crystal; symmetry; case; functional; remark; result
molybdenite (MoS2); P63/mmc, #194; (H_{i} + V_{S}) complex, 2H polytype, at the measured lattice, charge -1, C3v symmetry; RPBE; -; interatomic distance d_H–Mo from the defect H, averaged over 3 adjacent Mo atoms 2.041 Å
hydroxylated α-cristobalite SiO2(101) (single silanols, 4.9 OH/nm²); -; "O atom (in C10H24N3O3W; bonded to H and O; accepting 2 H bonds from O, donating an H bond to O) of the adsorbed product of the step O-W(NtBu)2(NMe2)* + O3 → O-W(NtBu)2(NMeCH2-OOOH)* (earlier: W(NtBu)2(NMe2)2 binds at O-H and loses NMe2 as HNMe2), coverage 0.61 per nm²"; r2SCAN ΔSCF on r2SCAN+rVV10 geometries; "its lab check passed, but had no case like this; the product may have lower forms"; O 1s BE shift from the substrate line (initial-state part only) 1.87 eV
MgO; Fm-3m; Ga on Mg's site next to Na on Mg's site, charge -1, spin 1/2, about C2v symmetry, nucleus: Mg with 6 O at 2.05 to 2.11 Å, 4.24 Å from the atom with the most spin, mean of 2 alike; HSE06 hybrid DFT; "this charge is never the stable one; the isotropic part lacks core polarization"; "A_iso(²⁵Mg) -7.10 MHz; axial component b of the ²⁵Mg hyperfine tensor (A∥ = A_iso + 2b) -0.32 MHz"
first intermediate formed when OH⁻ cleaves the Si-N bond of Si(NH2)2F-NHSiH3 (a silicon nitride model cluster) in water; -; "6 further explicit waters, etchant at 1 mol/L, associative path; at this point: adduct"; B3LYP-D4/C-PCM; -; "distance between the central Si and the leaving N 1.751 Å; Si–O distance to the incoming group 1.788 Å; angle of the new bond relative to the bond to the leaving group 93 deg"
clean (100) surface of TiN; -; S atom (bonded to Ti of the surface) of adsorbed atomic S, coverage 0.86 per nm²; r2SCAN+rVV10; a bond of the surface opens; "interatomic distance of the S-Ti bond (adsorbate to substrate) 2.14 Å; height above the topmost non-hydrogen atom of the adsorbate-free surface 2.5 Å"
N adsorbed as a single atom on NiAl(110) with Al/Ni termination and 7.5 Al(CH3) units per nm² preadsorbed; -; 0.94 nm² cell; RPBE//rev-vdW-DF2; the same calculation in rev-vdW-DF2 missed its lab check on clean surfaces; "ΔE_form (ref. NH3(g) and H2(g)) 1.70 eV; change in adsorbate binding energy from the clean surface (positive = weakened, negative = strengthened) 0.76 eV"
amorphous phase of In-Ga-Zn-O with 2:3:1 cation stoichiometry; -; "O atom (bonded to 3 In and 1 Ga; to 2 In and 1 Ga without the defect; 3.55 Å from the defect) at interstitial H (charge -1; as a hydroxyl; nearest metals Ga at 2.3 Å, In at 2.8 Å, In at 2.8 Å, In at 2.9 Å and Ga at 2.9 Å)"; HSE06 on r2SCAN geometries; "such values missed their lab check; a learned potential made the glass; metals trap two of the electrons, and in HSE06 such forms are almost never as stable as charge +1; includes a lasting rearrangement of the glass"; ¹⁷O QCC (C_Q) 2.02 MHz
cubic Sc2O3; Ia-3; vacancy of Sc, on the Sc site with 6 O neighbours at a mean 2.12 Å, net spin 0 μB at charge +1 and 1 μB at charge 0; HISS + one-dimensional multiphonon theory with HSE06 coupling; "the spin is unsure; may be a broken-symmetry spin state; from an extrapolated curve; near or past the s-wave limit, so it only shows fast capture; such values missed their lab check badly, and real capture can be far faster"; direct multiphonon hole capture cross-section at 300 K, charge state 0 1.1e-14 cm²
α-AlF3(01-12) at its sixfold site; -; reaction AlH* + F* + H2(g) → AlH2* + HF(g) at a top Al atom (originally bonded to 6 F), 1.92 nm² cell; RPBE//r2SCAN+rVV10; not checked against measurements; energy change on ligand uptake 1.84 eV
amorphous phase of In-Ga-Zn-O with 1:1:2 cation stoichiometry; -; H on metal at interstitial H (charge -1); LAK on r2SCAN geometries; "such values missed their lab check, which had only other elements; a learned potential made the glass; some sites include a lasting rearrangement of the glass; most sites probably have a lower form"; "average absolute quadrupolar coupling constant C_Q of H-2, 10 sites bonded to 1 In and 1 Zn 0.064 MHz; ²H quadrupole coupling constant magnitude C_Q averaged over the 7 sites where the ²H bonds to 2 Zn 0.046 MHz"
clean Ge(001) 2×1; -; "reaction NH3(g) → NH2* + H* (dissociative adsorption; NH2 goes to the Ge atom and H to the Sn atom) at the two atoms of one dimer (bare Ge and bare Sn), 2.56 nm² cell"; r2SCAN+rVV10; -; "TS distance between the N and Ge atoms that become bonded 1.95 Å; TS distance between the H and Sn atoms that become bonded 1.89 Å; d(N–H) at the TS (bond cleaved) 1.67 Å; lower bound on the imaginary mode frequency at the first-order saddle point 1078 cm^-1"
NiSi; Pnma, #62; Os_{i} migration, axes b < a < c; r2SCAN meta-GGA; -; "Q_Bader(Os), lowest-energy state -1.64 e; magnetic moment of Os in the lowest-energy state 0 μB; defect relaxation volume in the ground state 19.2 Å^3; d_min(Os-Si) in the lowest-energy configuration 2.32 Å; d_min(Os-Ni) in the lowest-energy configuration 2.61 Å"
amorphous phase of In-Ga-Zn-O with 5:1:3 cation stoichiometry; -; "Zn atom (bonded to 4 O; 3.83 Å from the defect) at an O vacancy with one H 3.8 Å away (charge -1; as H on metal; the missing O was bonded to 1 Ga and 2 Zn; the metals nearest to the vacant site are In at 1.6 Å, In at 1.8 Å, Zn at 1.9 Å, Zn at 3.5 Å and In at 3.6 Å)"; LAK on r2SCAN geometries; "such values missed their lab check; a learned potential made the glass; it may ionize in a larger cell; metals trap two of the electrons, and in HSE06 such forms are almost never as stable as charge +1; the sign means little, as η is near 1"; ⁶⁷Zn quadrupole coupling constant (C_Q) 17.9 MHz
diffusion of the pair of substitutional S and a vacancy on Si sites along the (113) twin boundary in C54 TiSi2; -; with a the shortest axis and c the longest; r2SCAN meta-GGA; not checked against measurements; segregation energy relative to the same defect in bulk TiSi2 (negative = favourable) -1.84 eV
bare (100) face of Si with tilted dimers in p(2×2) periodicity; -; one impact of a neutral 15 eV Ar atom, incident along the normal, aimed at a point 0.1 Å from the highest Si atom, on a line that passes 0.10 Å from Si at the top and 1.82 Å from Si 1.4 Å below the top, slab at 0 K; r2SCAN+rVV10 on r2SCAN geometries; "not checked against measurements; not converged with the k-mesh; one trajectory, not a mean"; lasting change in total energy on going from the undisturbed target and free incident particle to the relaxed target plus any departed particles at rest 1.12 eV
gaseous ZnMe(CH2SiMe3); -; name: methyl(trimethylsilylmethyl)zinc; binary-encounter-Bethe (BEB) theory on G0W0 levels//ωB97X-D3(BJ); not checked against measurements; peak position of the electron-impact ionization cross section 72 eV
amorphous ternary oxide containing gallium and zinc in a mole ratio of 5 to 1; -; "O atom (bonded to 3 Ga; 2.84 Å from the defect) at two interstitial H from a split H2 (charge 0; as one H on metal and a hydroxyl; the metals nearest to either H are Ga at 1.6 Å, Ga at 2.4 Å, Ga at 2.5 Å, Zn at 2.8 Å and Ga at 3.0 Å)"; HSE06 on r2SCAN geometries; "such values missed their lab check; a learned potential made the glass"; ¹⁷O QCC (C_Q) 3.24 MHz
m-HfO2; -; vanadium on the hafnium site, charge -2, spin 3/2, about C1 symmetry, nucleus: O with 2 Hf at 1.96 to 2.06 Å and 1 V at 2.04 Å, 2.04 Å from the atom with the most spin; DD-PBE0 on HSE06 geometries; -; "Fermi contact hyperfine coupling a_iso of ¹⁷O 3.09 MHz; electron–nuclear dipolar coupling constant T for ¹⁷O (A∥ = A_iso + 2T) -0.67 MHz; nuclear quadrupole coupling constant of ¹⁷O 0.37 MHz; Voronoi spin population of the atom 0.041 electrons"
clean W(110) surface; -; N atom (bonded to H, C and N, and to W of the surface) of intact adsorbed benzotriazole, coverage 0.88 per nm²; RPBE ΔSCF on r2SCAN+rVV10 geometries; its lab check passed, but had no case like this; N 1s BE (vs. EF, one-point calibration to experiment) 400.54 eV
aqueous cleavage of the Si-O bond of SiF-O at a corner of the prism Si6O9, on the edge between its two triangles, whose other corners bear H (a cluster model of SiO2) by acid hydrolysis with H3O⁺; -; 3 further explicit waters, etchant at 1 mol/L, associative path; LC-ωPBE-D3(BJ)/SMD//B3LYP-D4; "this method missed its lab check; the change with temperature is unreliable; a structure keeps a stray imaginary mode; probably too high, as the hydronium must stay beside the bond"; "per-bond log10 TST rate (rate in s⁻¹) for 1 M etchant at T = 80 °C -4.4; per-bond log10 TST rate (rate in s⁻¹) for 1 M etchant at T = 160 °C -3.1"
monoclinic ZrO2; P21/c; Se on O's site, on the O site with 3 Zr neighbours at a mean 2.09 Å, net spin 1 μB at charge +1 and 0 μB at charge 0; HSE06 hybrid DFT; "it has rearranged away from the named sites; one charge is never the lowest (negative U)"; "total mass-weighted distortion ΔQ (+1/0) 3.10 amu^½ Å; maximum displacement of any atom between the q = +1 and q = 0 geometries 0.27 Å"
sapphire (Al2O3); -; Co_{Al}, charge +1, spin 1/2, about C3 symmetry, nucleus: Al with 6 O at 1.83 to 2.01 Å, 2.64 Å from the atom with the most spin; r2SCAN on HSE06 geometries; -; "²⁷Al nuclear quadrupole coupling constant (NQCC) 4.39 MHz; Voronoi spin population of the atom 0.002 electrons"
CH3CH2I* → CH3CHI* + H* on Mo(110) precovered with 10.7 CO/nm²; -; 1.12 nm² cell; r2SCAN+rVV10//rev-vdW-DF2; "the same calculation in rev-vdW-DF2 missed its lab check on clean surfaces' barriers; the clean surface's value is doubtful"; ΔETS relative to the clean surface (gas-phase reference for both) 2.15 eV
pristine (101) facet of anatase TiO2; -; C atom (bonded to 3 H and Al, and to Ti of the surface) of intact adsorbed AlMe3, coverage 0.86 per nm²; r2SCAN ΔSCF on r2SCAN+rVV10 geometries; not checked against measurements; "C 1s binding energy shift relative to C bonded to 3 H and Al in gas-phase trimethylaluminum -0.84 eV; ΔBE_initial(C 1s) vs. C bonded to 3 H and Al in AlMe3(g) 0.94 eV; relaxation part of the C 1s core-level binding-energy shift relative to C with 3 H and Al neighbors in isolated gas-phase trimethylaluminum -1.78 eV"
GaN(0001), with H on three in four of the top Ga atoms; -; recoil ejection of GaH from the surface, kick along the outward normal to the group GaH as a whole, which has 3 Ga-N bonds to the surface and whose Ga lies 1.55 Å below the highest atom, 1.05 nm² cell at 0 K; HSE06 on r2SCAN geometries; not checked against measurements; energy to remove a neutral GaH fragment to infinity without any relaxation 7.81 eV
reaction Rh(C2H4)2(Cp)* + H* → Rh(C2H4)2* + CpH* on Rh(100); -; -; harmonic transition-state theory on rev-vdW-DF2; "this method missed its lab check on barriers; an adsorbate's ring lies on the surface, and has nearly left its metal; the path may rise further; the barrier may be far too high, as the path may not begin at the reactant's lowest pose; only an estimate, as no saddle converged"; "log10 k_fwd (s⁻¹ per site, unit coverages) at 200 °C 2.2; log10 k_fwd (s⁻¹ per site, unit coverages) at 300 °C 4.0; log10 k_fwd (s⁻¹ per site, unit coverages) at 400 °C 5.3"
bare β-Si3N4(0001); -; "surface Si atom (bonded to 3 N, and to F of the adsorbate; 0.2 Å below the adsorbate-free surface's top heavy atom; one of 3 alike) beside reacted NF3 (split into N (on N) and 3 × F (on Si)), coverage 0.67 per nm²"; r2SCAN ΔSCF on r2SCAN+rVV10 geometries; "its lab check passed, but had no case like this; the surface is metastable, as it has a lower form; other products may be lower"; "Si 2p3/2 binding energy (referenced to the vacuum level of the adsorbate-free surface, calibrated to one measured line) 107.35 eV; Si 2p3/2 BE shift from the substrate signal 0.54 eV; Si 2p3/2 BE shift from the substrate line (initial-state part only) 0.14 eV; final-state contribution to the Si 2p3/2 core-level shift relative to the substrate peak 0.40 eV"
Mo3Al; Pm-3n, #223; tantalum diffusion via vacancies, on Mo's site, paired with a vacancy of Mo; RPBE on r2SCAN geometries; "not checked against measurements; an upper bound; activation energies built on it missed their lab check"; "activation energy for migration in the [100] direction 3.47 eV; upper bound on the migration barrier for three-dimensional diffusion 3.51 eV; energy of the highest solute–vacancy exchange transition state above the lowest-energy solute–vacancy pair 3.28 eV"
4H-SiC; -; (Ti_{Si} + F_{C}) complex, 4H polytype, charge 0, spin 1/2, on the hexagonal site of Si and the quasi-cubic site of C, about Cs symmetry, nucleus: F with 1 Si at 1.62 Å and 1 Ti at 2.02 Å, part of the defect, 2.02 Å from the atom with the most spin; HSE06 hybrid DFT; in a test radical the isotropic part was over 25% off the all-electron value; "isotropic ¹⁹F hyperfine coupling constant 39.1 MHz; axial component b of the fluorine-19 hyperfine interaction (A∥ = a_iso + 2b) 64.2 MHz"
interstitial-type F defect near the boundary of non-crystalline SiO2 on non-crystalline InGaZnO4; -; 1.7 Å into the amorphous InGaZnO4 from interface 2, bonded to 1 Ga + 1 Zn at charge +1, bonded to 1 In + 1 Zn at charge -1, Fermi level at the VBM of amorphous InGaZnO4, against F2 molecules; HISS; "one site in one model; includes a wider rearrangement of the stack; the defect moves or rebonds away from this site; not checked against measurements"; formation energy (q = +1) -2.64 eV
In2Se2Te monolayer, α-In2Se3 structure, selenium-indium-selenium-indium-tellurium from the bottom; -; the polar form is the one with its fourfold metal below, in the reversed form with its fourfold metal above, on the polar form's lattice; DFT-LDA; not checked against measurements; calculated energy gap 1.33 eV
gaseous TiCl3(hmds); -; name: (bis(trimethylsilyl)amido)trichlorotitanium; r2SCAN-D4//ωB97X-D3(BJ); not checked against measurements; "VIE 8.88 eV; adiabatic ionisation energy 8.50 eV; vertical EA 1.29 eV; electron affinity E(optimized neutral) − E(optimized anion) 2.05 eV; vertical detachment energy (VDE) of the anion 2.46 eV"